Computed values

DFT (r2SCAN) predicts that SrMg2Ge (space group #129) has a net magnetization of 0.00 μB/atom. DFT (r2SCAN) gives AgUO4 (space group #65) a net magnetization of 0.00 μB/atom. r2SCAN+rVV10 gives Ag5AlS4 (space group #113) a net magnetization of 0.00 μB/atom. DFT (r2SCAN) gives Mg2Zn2SiN4 (space group #121) a net magnetization of 0.00 μB/atom. DFT (r2SCAN) predicts that Sc4Pt4BiSb3 (space group #215) has a net magnetization of 0.00 μB/atom. r2SCAN+rVV10 predicts that CrRuO5 (space group #62) has a net magnetization of 0.00 μB/atom. r2SCAN+U+rVV10 predicts that V(AsO4)F (space group #8) (remark: the magnetic order is undecided) has a net magnetization of 0.14 μB/atom. r2SCAN+U+rVV10 predicts that PbMnZrO5 (space group Pbam) has a net magnetization of 0.00 μB/atom. hybrid DFT (HSE06) predicts that Al2V2O7 (space group #15) (remark: the magnetic order is undecided) has a net magnetization of 0.18 μB/atom. DFT (r2SCAN) gives ScZrFe4 (space group #216) a net magnetization of 1.16 μB/atom. DFT (r2SCAN) predicts that Mg2Sn3O8 (space group #186) has a net magnetization of 0.00 μB/atom. DFT (r2SCAN) predicts that ZnRh2O5 (space group #44) has a net magnetization of 0.25 μB/atom.